## α-quartz silica, H at an interstitial site
r²SCAN with HSE06 band edges results
(+1/−1) CTL above the VBM: 5.04 eV
(+1/−1) CTL below the CBM: 2.74 eV

## petedunnite (CaZnSi2O6) (space group C2/c), H at an interstitial site
r²SCAN with HSE06 band edges results
(+1/−1) CTL above the VBM: 4.41 eV
(+1/−1) CTL below the CBM: 1.77 eV

## BaLa2ZnO5 (space group I4/mcm), N on O's site, site 16l at 0.15 0.65 0.37
r²SCAN with HSE06 band edges results
(0/−1) CTL above the VBM: 1.75 eV
(0/−1) CTL below the CBM: 2.90 eV

## MgCdTe2 (space group Cm), H at an interstitial site
DD-RSH-CAM results
(+1/−1) CTL above the VBM: 1.55 eV
(+1/−1) CTL below the CBM: 1.38 eV

## Ba3ZnPtO6 (space group R-3c), vacancy on the Ba sublattice
r²SCAN with HSE06 band edges results
remark: further charges may be stable
(−1/−2) CTL above the VBM: 0.88 eV
(−1/−2) CTL below the CBM: 3.44 eV

## CuHg2AlSe4 (space group I-4), Al antisite on the Cu site
HSE06 results
remark: further charges may be stable
(+2/+1) CTL above the VBM: 0.86 eV
(+2/+1) CTL below the CBM: 0.01 eV
(+1/0) CTL above the VBM: 0.87 eV
(+1/0) CTL below the CBM: 0.00 eV

## rhombohedral LaGaO3 (space group R-3c), Ni on Ga's site
r²SCAN with HSE06 band edges results
remark: further charges may be stable
(−1/−3) CTL above the VBM: 5.24 eV
(−1/−3) CTL below the CBM: 0.23 eV

## GaAl3O6 (space group R-3), interstitial Al
DD-RSH-CAM results
(+3/+1) CTL above the VBM: 6.69 eV
(+3/+1) CTL below the CBM: 2.02 eV

## ZnBeGe2N4 (space group I-4), Li substitutional on Zn
DD-RSH-CAM results
remark: further charges may be stable
(0/−1) CTL above the VBM: 0.98 eV
(0/−1) CTL below the CBM: 3.38 eV

## nowackiite (Cu6Zn3As4S12), As antisite on the Zn site
HSE06 results
remark: further charges may be stable
(+1/−1) CTL above the VBM: 0.63 eV
(+1/−1) CTL below the CBM: 1.01 eV

## La2Zr2O7 (lanthanum zirconate) (space group C2/m), La antisite on the Zr site
DD-RSH-CAM results
(+2/+1) CTL above the VBM: 2.02 eV
(+2/+1) CTL below the CBM: 5.18 eV
(+1/−1) CTL above the VBM: 2.31 eV
(+1/−1) CTL below the CBM: 4.89 eV

## α-alumina (space group R-3c), Si substitutional on Al adjacent to a N substitutional on O
HSE06 results
remark: N_O–Si_Al(+4) may not be converged
(+4/+3) CTL above the VBM: 0.50 eV
(+4/+3) CTL below the CBM: 7.61 eV